Calculated properties

Task: estimate the r2SCAN result for tetragonal YSi3 [I4/mmm].
Answer: bulk modulus 93 GPa